Simulation summary

crystal, space group, case, theory, remark, result
cubic ZrPt3, Pm-3m, on the lattice of LaPt3, rSCAN, -, density of states within about 0.2 eV of the Fermi level 0.286 states/eV per atom; mean Fermi velocity 2.649 10⁵ m/s
trigonal Cd2MnO3, P-3m1, -, DFT-r2SCAN, -, density of states within about 0.2 eV of the Fermi level 0.192 states/eV per atom; spin polarisation near the Fermi level 94.33 %; largest spin moment on one atom 4.494 μB
TaNbPd6, P-6m2, -, r2SCAN+SOC, -, density of states within about 0.2 eV of the Fermi level 0.491 states/eV per atom
orthorhombic Hf3Nb2Pt, Cmmm, on the lattice of Ta3Nb2Pt, DFT-PBEsol, -, density of states within about 0.2 eV of the Fermi level 1.123 states/eV per atom
orthorhombic Pt3Co2, Cmmm, -, AM05, -, density of states within about 0.2 eV of the Fermi level 1.004 states/eV per atom; spin polarisation near the Fermi level -63.72 %; largest spin moment on one atom 1.922 μB
Zr3Pd4In2, P-3m1, at 9 GPa, HISS, -, density of states within about 0.2 eV of the Fermi level 0.334 states/eV per atom
hexagonal W2TiS6, P-6m2, -, GFN1-xTB (tight binding), doubtful: it relaxed to a cell whose proportions differ from the given one's by over 8%, density of states within about 0.2 eV of the Fermi level 0.450 states/eV per atom
cubic HfAuCuIn, F-43m, on the lattice of HfPdCuIn, DFT-HSE06, -, density of states within about 0.2 eV of the Fermi level 0.268 states/eV per atom
AgAu2Pb, Cmc21, "-2.25% biaxial strain in the (100) plane, other dimensions held", N12, doubtful, density of states within about 0.2 eV of the Fermi level 0.350 states/eV per atom
cubic Au2CoSn, F-43m, -, DFT-PBEsol, -, density of states within about 0.2 eV of the Fermi level 0.848 states/eV per atom; mean Fermi velocity 3.684 10⁵ m/s; spin polarisation near the Fermi level -44.84 %; largest spin moment on one atom 1.173 μB; energy relative to the P4/mmm structure -36.38 meV/atom
Co3NiAl4, Im-3m, -, DFT-PBEsol, -, density of states within about 0.2 eV of the Fermi level 0.568 states/eV per atom; spin polarisation near the Fermi level 21.98 %; largest spin moment on one atom 0.241 μB
CeV2, P6/mmm, -, HSE12s, -, density of states within about 0.2 eV of the Fermi level 1.199 states/eV per atom; mean Fermi velocity 3.128 10⁵ m/s